crystal; system; functional; remark; result
unsupported 8-cation-layer Hf0.5Zr0.5O2 (-101) slab cleaved from the monoclinic P21/c phase; Hf and Zr in alternate planes, with 3 H2O taken up on each face per 35 Å² cell; r²SCAN+rVV10; "not checked against measurements; sensitive to the arrangement of H"; "magnitude of the vacuum-level offset between the two faces 0.00 eV; shift in bulk-based ionization potential from the bare-slab value (averaged over both surfaces) -0.35 eV"
freestanding (112)-oriented tetragonal HfO2 (P42/nmc) thin film with a thickness of 8 cation layers; indexed on a 3.6 × 3.6 × 5.2 Å cell, with 2 H2O taken up on each face per 36 Å² cell; r²SCAN on r²SCAN+rVV10 geometries; "not checked against measurements; it may have no barrier to the lower form; sensitive to the arrangement of H; only metastable"; magnitude of the vacuum-level offset between the two faces 0.00 eV
a free-standing (001) film of 6 cation layers cut from antipolar orthorhombic (Pbca) ZrO2; indexed on a 10.1 × 5.3 × 5.1 Å cell, with 2 H2O taken up on each face per 53 Å² cell; r²SCAN on r²SCAN+rVV10 geometries; "not checked against measurements; sensitive to the arrangement of H"; magnitude of the vacuum-level offset between the two faces 0.00 eV
freestanding (11-20)-oriented film of wurtzite ZnO (P63mc, 10 cation layers thick); with 2 H2O taken up on each face per 29 Å² cell; r²SCAN on r²SCAN+rVV10 geometries; "not checked against measurements; sensitive to the arrangement of H"; magnitude of the vacuum-level offset between the two faces 0.02 eV
self-supporting (001)-cut sheet of tetragonal anatase (I41/amd) TiO2 made up of 6 layers of cations; 2×2 cell, with 3 HCl taken up on each face per 57 Å² cell; PBEsol on r²SCAN+rVV10 geometries; "not checked against measurements; sensitive to the arrangement of H"; magnitude of the vacuum-level offset between the two faces 0.03 eV
a free-standing (100) film of 8 cation layers cut from rock salt (Fm-3m) MgO; 2×2 cell, with 1 NH3 taken up on each face per 35 Å² cell; r²SCAN on r²SCAN+rVV10 geometries; "not checked against measurements; sensitive to the arrangement of H"; magnitude of the vacuum-level offset between the two faces 0.00 eV
a free-standing (11-20) film of 6 cation layers cut from α (corundum, R-3c) Al2O3; indexed on a 4.8 × 4.8 × 13.0 Å cell, with 2 H2O taken up on each face per 36 Å² cell; r²SCAN+rVV10; "not checked against measurements; sensitive to the arrangement of H"; "magnitude of the vacuum-level offset between the two faces 0.00 eV; shift in bulk-based ionization potential from the bare-slab value (averaged over both surfaces) -2.33 eV"
5-cation-layer CeO2(111) slab (fluorite, Fm-3m) in vacuum; with 7 H2O taken up on each face per 51 Å² cell; LDA on r²SCAN+rVV10 geometries; "not checked against measurements; some molecules are loosely bound and turn easily; sensitive to the arrangement of H"; magnitude of the vacuum-level offset between the two faces 0.00 eV